formula & symmetry & case & functional & remark & result \\
\hline
amorphous In-Zn oxide (In:Zn = 1:1) & - & O atom (bonded to 3 In and 1 Zn; 3.86 Å from the defect) at an O vacancy with one H 2.3 Å away (charge -1; as H on metal; the missing O was bonded to 1 In and 3 Zn; the metals nearest to the vacant site are In at 1.9 Å, Zn at 2.0 Å, Zn at 2.2 Å, Zn at 2.2 Å and In at 3.0 Å) & r2SCAN & not checked against measurements; a learned potential made the glass; it may ionize in a larger cell; metals trap two of the electrons, and in HSE06 such forms are almost never as stable as charge +1; without the cell's charged background, about 0.2 eV higher per unit of positive charge; with the core hole its sign may differ & initial-state O 1s binding energy relative to the average for oxygen in the defect-free film -0.02 eV; initial-state contribution to the O 1s binding energy shift, referenced to the same atom with no defect present -0.06 eV \\
AlFI$_3$* dissociation to AlI$_3$* + F* on the (110) face of Al-terminated D0₂₃ (ZrAl3-type) ZrAl$_3$ & - & - & harmonic transition-state theory on optB88-vdW//rev-vdW-DF2 & the same calculation in rev-vdW-DF2 missed its lab check on barriers; DFT didn't follow the whole path & log10 of the forward rate constant in s⁻¹ at 200 °C 5.2; log10 of the forward rate constant in s⁻¹ at 300 °C 6.6; log10 of the forward rate constant in s⁻¹ at 400 °C 7.5; log10 of the reverse reaction rate per site in s⁻¹ at unit coverages and 300 °C 1.0 \\
the gas-phase insertion Ta(CH3)3Cl2 + SiCl2 → Ta(SiCl2CH3)(CH3)2Cl2 & - & - & ωB97X-D3(BJ) & - & Hirshfeld charge on Ta in the product 0.53 e; Hirshfeld charge on Si in the product 0.21 e \\
Si & - & H$_\text{i}$-Ag$_\text{Si}$ pair, charge 0, spin 1, about C3v symmetry, nucleus: Si with 4 Si at 2.33 to 2.36 Å, 2.33 Å from the atom with the most spin, mean of 6 alike & HSE06 & not fully relaxed & integrated spin magnetization in the atom's Voronoi volume 0.029 electrons; spin-up minus spin-down p occupation in the atom's PAW sphere 0.007 electrons; d contribution to the site's PAW-sphere spin magnetisation 0.004 electrons \\
hexagonal GeO$_2$ & - & Si$_\text{Ge}$-Si$_\text{Ge}$ pair, charge 0, C1 symmetry, local vibrational mode: the 2nd highest of 16 & RPBE at r²SCAN's lattice & its lab check passed, but had no case like this & wave number within the harmonic approximation 995 cm-1 \\
O vacancy near the interface of SiO$_2$ on a Si$_{0.75}$Ge$_{0.25}$(001) layer strained to the Si lattice & - & 5.7 Å into the amorphous SiO2 from interface 1, total charge 0, reaction: Si-Si + HF → Si-F + H-Si & HSE06 + transition-state theory with a kT/h prefactor & one path at one site in one model; an end point may not be fully relaxed; the reactants have a lower arrangement; not checked against measurements & log10(k$_f$/s⁻¹) with zero-point energy correction at 125 °C -1.6; log10(k$_f$/s⁻¹) with zero-point energy correction at 400 °C 4.6 \\
hydroxylated (101) face of α-cristobalite SiO$_2$ with 4.9 OH nm⁻² present as single silanols & - & band of the Si-O stretch of O bonded to Ru and Si (one mode per cell) at the reacting site after the step O-H* + RuCp2 → O-Ru(C5H5)* + CpH, simulation cell of 1.6 nm² & rev-vdW-DF2 & the product may have lower forms & mean internuclear distance r of the bonds taking part in the stretch 1.605 Å \\
a-In-Zn-O (cation ratio In:Zn = 1:2) & - & O atom (bonded to 1 In and 3 Zn; 3.79 Å from the defect) at interstitial H (charge -1; as H on metal; nearest metals In at 1.8 Å, Zn at 1.9 Å, Zn at 2.1 Å, In at 2.9 Å and In at 2.9 Å) & r2SCAN & such values missed their lab check; a learned potential made the glass; usually not the lowest form at this charge & NQCC C_Q for ¹⁷O -2.78 MHz; asymmetry parameter η of the electric field gradient tensor 0.30 \\
α-Al2O3 & R-3c & N on O's site, net spin 0 μB at charge +1 and 1 μB at charge 0 & HSE06 & the spin is unsure; a lower electronic state was found; such energies were too low in their lab check & vertical photoluminescence energy for electron capture at charge +1 1.76 eV; E$_{abs}$ for hole photoemission to the valence band from q = +1 (vertical) 6.36 eV \\
the aqueous cleavage of the Ge-Si bond of GeH3-SiH3 (a cluster model of SiGe) by F⁻ with NH4⁺ & - & 3 further explicit waters, etchant at 1 mol/L, its parts already together, direct path with no adduct & ωB97M-V/SMD//B3LYP-D4 & this method missed its lab check; the change with temperature is unreliable; rough, as its top isn't a saddle; ωB97M-V's barriers for Ge and SiGe are far above those from measured etch rates & Δ‡G at 80 °C (greatest increase from the reactants or any preceding local minimum) 171.7 kJ/mol; log10 of the per-bond transition state theory rate in s⁻¹ at 80 °C with 1 M preformed etchant complex -12.5 \\
a bilayer of PtSSe (Se-Pt-S from the bottom) on H-MoTe2 in AbA AbC stacking & - & sites lettered from the bottom, anions in capitals, strained to a common lattice & HSE06-D3(BJ) on r²SCAN+rVV10 geometries & not checked against measurements & potential step ΔV (upper minus lower vacuum) -805.9 mV \\
bare Ru(0001) surface & - & O atom (bonded to H and C, and to Ru of the surface) of intact adsorbed tBuOH, at a coverage of 0.99/nm² & RPBE ΔSCF on r²SCAN+rVV10 geometries & not checked against measurements & core-level O 1s binding-energy shift (relative to O bonded to H and C in gaseous tBuOH, after adding the adsorbate-free surface's work function) -0.65 eV \\